When the gas-phase dissociative electron attachment e⁻ + Ga(iPr)2 → Ga(iPr) + iPr⁻ is calculated with PBE0-D3(BJ)//ωB97X-D3(BJ) (remark: not checked against measurements), the thermochemical threshold at 0 K is 1.48 eV.
When a surface O atom (bonded to H and Si, and to Mo of the adsorbate; donating an H bond to O; 0.1 Å below the adsorbate-free surface's top heavy atom) beside the adsorbed product of the step O-MoCl4* + MeOH → O-MoCl3(OMe)* + HCl (earlier: MoCl5 binds at O-H and loses Cl as HCl) on (101)-oriented α-cristobalite SiO2 with a single-silanol surface concentration of 4.9 × 10¹⁴ cm⁻² (coverage 0.61 per nm²) is calculated with r2SCAN+rVV10 (remark: the product may have lower forms), the bond distance R(O–H) is 0.98 Å, the bond distance R(O–Si) is 1.68 Å, the distance from surface O to the bonded Mo atom of the adsorbate is 2.35 Å and the donated H-bond length (H···O) is 1.94 Å.